Simulation summary

Q: What does harmonic transition-state theory on optB88-vdW//rev-vdW-DF2 give for the CH₂C(O)CHC(CH₂)O* + O* → CH₂C(O)CHC(CH)O* + OH* step on the (321) surface of Mo (remark: the same calculation in rev-vdW-DF2 missed its lab check on barriers)?
A: The common logarithm of the rate constant of the forward reaction in s⁻¹ per site, at 200 °C and unit coverages is 0.2, the common logarithm of the rate constant of the forward reaction in s⁻¹ per site, at 300 °C and unit coverages is 2.4, the common logarithm of the rate constant of the forward reaction in s⁻¹ per site, at 400 °C and unit coverages is 4.0 and the 300 °C reverse rate constant per site at unit coverages, log10(k/s⁻¹) is 3.0.

Task: estimate the harmonic transition-state theory on RPBE//rev-vdW-DF2 result for MoO₂(HBr)(NH₂)* → MoO₂(NH₂)* + HBr* on the Mo/N-terminated β-Mo₂N(001) surface (remark: only an estimate, as no saddle converged; further bonds break past the saddle).
Answer: log10 k_f(200 °C) in s⁻¹ 11.7, log10 k_f(300 °C) in s⁻¹ 11.9, log10 k_f(400 °C) in s⁻¹ 12.1 and 300 °C reverse rate constant per site at unit coverages, log10(k/s⁻¹) 11.3

Q: What does harmonic transition-state theory on r2SCAN+rVV10//rev-vdW-DF2 give for the reaction CH3NH* → CH3* + NH* on Ru(10-11) (remark: the same calculation in rev-vdW-DF2 missed its lab check on barriers)?
A: The log10 k_f(200 °C) in s⁻¹ is 0.8, the log10 k_f(300 °C) in s⁻¹ is 3.0, the log10 k_f(400 °C) in s⁻¹ is 4.6 and the 300 °C reverse rate constant per site at unit coverages, log10(k/s⁻¹) is -8.6.

Q: What does harmonic transition-state theory on RPBE//rev-vdW-DF2 give for the elementary step Si₂Cl₆* → SiCl₂SiCl₃* + Cl* on NiSi(111) (Ni/Si termination, Si precoverage 2.6 nm⁻²) (simulation cell of 1.16 nm² in the surface plane) (remark: the reactant is unbound in this method, so this means little)?
A: The log10 k_f(200 °C) in s⁻¹ is 3.9, the log10 k_f(300 °C) in s⁻¹ is 5.4 and the log10 k_f(400 °C) in s⁻¹ is 6.4.

Task: estimate the harmonic transition-state theory on RPBE//rev-vdW-DF2 result for the dissociation of cyclo[CH₂CH₂CH₂CHCH₂CH₂CHCH]* into COD* and H* on the Ir(111) surface (cod: 1,5-cyclooctadiene).
Answer: log10 k_f(200 °C) in s⁻¹ 5.5, log10 k_f(300 °C) in s⁻¹ 6.9, log10 k_f(400 °C) in s⁻¹ 7.9 and 300 °C reverse rate constant per site at unit coverages, log10(k/s⁻¹) 5.8

Task: estimate the harmonic transition-state theory on rev-vdW-DF2 result for the elementary step AlClF₂* + * → AlClF* + F* on RuAl(100) with Al termination (remark: this method missed its lab check on barriers).
Answer: log10 k_f(200 °C) in s⁻¹ 1.2, log10 k_f(300 °C) in s⁻¹ 3.3, log10 k_f(400 °C) in s⁻¹ 4.8, 300 °C reverse rate constant per site at unit coverages, log10(k/s⁻¹) 8.7 and log10 of the reactive sticking coefficient at 300 °C 0.0

Q: What does harmonic transition-state theory on rev-vdW-DF2 give for the reaction Ti(CH3)* → Ti* + CH3* on Si-terminated C54-TiSi2(111) (remark: this method missed its lab check on barriers)?
A: The log10 k_f(200 °C) in s⁻¹ is 7.9, the log10 k_f(300 °C) in s⁻¹ is 8.5, the log10 k_f(400 °C) in s⁻¹ is 8.9 and the 300 °C reverse rate constant per site at unit coverages, log10(k/s⁻¹) is 11.5.

Task: estimate the harmonic transition-state theory on RPBE//rev-vdW-DF2 result for the reaction cyclo[CH2CHCHCHCHCH]* → C6H6* + H* on Si-terminated tetragonal WSi2(112).
Answer: log10 k_f(200 °C) in s⁻¹ 8.7, log10 k_f(300 °C) in s⁻¹ 9.8, log10 k_f(400 °C) in s⁻¹ 10.5 and 300 °C reverse rate constant per site at unit coverages, log10(k/s⁻¹) 5.6

Q: What does harmonic transition-state theory on r2SCAN+rVV10//rev-vdW-DF2 give for HCN(ads) → CN(ads) + H(ads) on the Ni(111) surface (remark: the same calculation in rev-vdW-DF2 missed its lab check on barriers)?
A: The log10 k_f(200 °C) in s⁻¹ is 4.1, the log10 k_f(300 °C) in s⁻¹ is 5.9, the log10 k_f(400 °C) in s⁻¹ is 7.1, the 300 °C reverse rate constant per site at unit coverages, log10(k/s⁻¹) is 4.3 and the log10 of the reactive sticking coefficient at 300 °C is 0.0.

Task: estimate the harmonic transition-state theory on rev-vdW-DF2 result for the reaction CH2C* → CHC* + H* on N/Ti-terminated TiN(100) (remark: this method missed its lab check on barriers).
Answer: log10 k_f(200 °C) in s⁻¹ -2.0, log10 k_f(300 °C) in s⁻¹ 0.9, log10 k_f(400 °C) in s⁻¹ 2.8 and 300 °C reverse rate constant per site at unit coverages, log10(k/s⁻¹) 6.7

Q: What does harmonic transition-state theory on RPBE//rev-vdW-DF2 give for CH₃CH(ads) → CH₃C(ads) + H(ads) on the Rh(211) surface?
A: The log10 k_f(200 °C) in s⁻¹ is 10.5, the log10 k_f(300 °C) in s⁻¹ is 10.9, the log10 k_f(400 °C) in s⁻¹ is 11.2 and the 300 °C reverse rate constant per site at unit coverages, log10(k/s⁻¹) is 5.9.

Task: estimate the harmonic transition-state theory on rev-vdW-DF2 result for the surface reaction AlH(CH₃)₂Cl(ads) + Rh(PF₃)₂(ads) → Al(CH₃)₂Cl(ads) + RhH(PF₃)₂(ads) on Al/Rh-terminated RhAl(110) (remark: this method missed its lab check on barriers; a bond is so stretched that an adsorbate may be little more than its pieces; the barrier may be far too high, as the path may not begin at the reactant's lowest pose; only an estimate, as no saddle converged).
Answer: common logarithm of the rate constant of the forward reaction in s⁻¹ per site, at 200 °C and unit coverages -3.2, common logarithm of the rate constant of the forward reaction in s⁻¹ per site, at 300 °C and unit coverages -0.7 and common logarithm of the rate constant of the forward reaction in s⁻¹ per site, at 400 °C and unit coverages 1.2

Q: What does harmonic transition-state theory on optB88-vdW//rev-vdW-DF2 give for the reaction Si3H8* → SiH3SiHSiH3* + H* on Si-terminated TiSi(210) (axes b < c < a) (remark: the same calculation in rev-vdW-DF2 missed its lab check on barriers; an adsorbate has partly split; it probably has a faster way to split)?
A: The log10 k_f(200 °C) in s⁻¹ is 7.2, the log10 k_f(300 °C) in s⁻¹ is 8.3 and the log10 k_f(400 °C) in s⁻¹ is 9.0.

Q: What does harmonic transition-state theory on rev-vdW-DF2 give for the elementary step AlHCl₂* + * → AlCl₂* + H* on Al₃Ta(110) with Al termination (remark: this method missed its lab check on barriers)?
A: The log10 k_f(200 °C) in s⁻¹ is 6.5, the log10 k_f(300 °C) in s⁻¹ is 7.9, the log10 k_f(400 °C) in s⁻¹ is 8.8 and the log10 of the reactive sticking coefficient at 300 °C is 0.0.

Q: What does harmonic transition-state theory on optB88-vdW//rev-vdW-DF2 give for the reaction of adsorbed AlH(CH₃)₂Cl with adsorbed Ti(CH₃)Cl₂ to give adsorbed Ti(CH₃)₂Cl₂ and adsorbed AlH(CH₃)Cl on Al-terminated γ-TiAl(110) (remark: the same calculation in rev-vdW-DF2 missed its lab check on barriers; a bond is so stretched that an adsorbate may be little more than its pieces; close to its periodic image, so may depend on the cell's size; a lower path, on which other bonds change too, may exist; the barrier may be far too high, as the path may not begin at the reactant's lowest pose; only an estimate, as no saddle converged)?
A: The common logarithm of the rate constant of the forward reaction in s⁻¹ per site, at 200 °C and unit coverages is 5.5, the common logarithm of the rate constant of the forward reaction in s⁻¹ per site, at 300 °C and unit coverages is 6.8 and the common logarithm of the rate constant of the forward reaction in s⁻¹ per site, at 400 °C and unit coverages is 7.7.

Q: What does harmonic transition-state theory on optB88-vdW//rev-vdW-DF2 give for the reaction Cu(hfac)2* → Cu(CF3C(O)CC(CF3)O)(hfac)* + H* on Al-terminated θ-CuAl2(001) precovered with 2.7 CH3 per nm² (1.83 nm² cell, hfac: hexafluoroacetylacetonate) (remark: the same calculation in rev-vdW-DF2 missed its lab check on clean surfaces' barriers; the surface itself rearranges; it may split as it lands; the barrier may be too high, as the path starts above the reactants' lowest state; may be too fast, as any rise to the separated fragments isn't counted)?
A: The log10 k_f(200 °C) in s⁻¹ is -11.2, the log10 k_f(300 °C) in s⁻¹ is -6.9 and the log10 k_f(400 °C) in s⁻¹ is -3.9.

Q: What does harmonic transition-state theory on r2SCAN+rVV10//rev-vdW-DF2 give for the reaction AlH3F* → AlH3* + F* on W(110) (remark: the same calculation in rev-vdW-DF2 missed its lab check on barriers)?
A: The log10 k_f(200 °C) in s⁻¹ is 0.7, the log10 k_f(300 °C) in s⁻¹ is 2.8, the log10 k_f(400 °C) in s⁻¹ is 4.3 and the 300 °C reverse rate constant per site at unit coverages, log10(k/s⁻¹) is 11.0.

Task: estimate the harmonic transition-state theory on r2SCAN+rVV10//rev-vdW-DF2 result for cleavage of adsorbed cyclo[CH(SiCl₃)CHCHCHCH] into adsorbed cyclopentadienyl and adsorbed SiCl₃ on the Si-terminated Mo₃Si(110) surface (remark: the same calculation in rev-vdW-DF2 missed its lab check on barriers).
Answer: log10 k_f(200 °C) in s⁻¹ 6.7, log10 k_f(300 °C) in s⁻¹ 7.8, log10 k_f(400 °C) in s⁻¹ 8.6, 300 °C reverse rate constant per site at unit coverages, log10(k/s⁻¹) -2.5 and log10 of the reactive sticking coefficient at 300 °C -3.7

Task: estimate the harmonic transition-state theory on r2SCAN+rVV10//rev-vdW-DF2 result for breakdown of Sc(CH₃)I₂ already adsorbed on Al/Sc-terminated Al₃Sc(111) into ScI₂* and CH₃* (remark: the same calculation in rev-vdW-DF2 missed its lab check on barriers).
Answer: log10 k_f(200 °C) in s⁻¹ 6.2, log10 k_f(300 °C) in s⁻¹ 7.3, log10 k_f(400 °C) in s⁻¹ 8.1 and 300 °C reverse rate constant per site at unit coverages, log10(k/s⁻¹) 9.2

Task: estimate the harmonic transition-state theory on optB88-vdW//rev-vdW-DF2 result for the reaction H2O* + Cl* → HCl* + OH* on Si-terminated PtSi(011) (axes b < a < c) (remark: the same calculation in rev-vdW-DF2 missed its lab check on barriers; a lower minimum lies just before the saddle).
Answer: common logarithm of the rate constant of the forward reaction in s⁻¹ per site, at 200 °C and unit coverages 10.6, common logarithm of the rate constant of the forward reaction in s⁻¹ per site, at 300 °C and unit coverages 10.9 and common logarithm of the rate constant of the forward reaction in s⁻¹ per site, at 400 °C and unit coverages 11.1

Q: What does harmonic transition-state theory on rev-vdW-DF2 give for cyclo[C(CCH)CCHCHCH]_ads → cyclo[C(CC)CCHCHCH]_ads + H_ads at the Al/Co-terminated CoAl(110) surface (remark: this method missed its lab check on barriers)?
A: The log10 k_f(200 °C) in s⁻¹ is 3.4, the log10 k_f(300 °C) in s⁻¹ is 5.2, the log10 k_f(400 °C) in s⁻¹ is 6.5 and the 300 °C reverse rate constant per site at unit coverages, log10(k/s⁻¹) is 5.3.

Task: estimate the harmonic transition-state theory on rev-vdW-DF2 result for the SiHI₃_ads → SiHI₂_ads + I_ads step on the Ru/Si-terminated surface of CsCl-type RuSi(110) (remark: this method missed its lab check on barriers; it probably has a faster way to split; DFT didn't follow the whole path).
Answer: log10 k_f(200 °C) in s⁻¹ 11.7, log10 k_f(300 °C) in s⁻¹ 11.8, log10 k_f(400 °C) in s⁻¹ 11.9, 300 °C reverse rate constant per site at unit coverages, log10(k/s⁻¹) -5.3 and log10 of the reactive sticking coefficient at 300 °C 0.0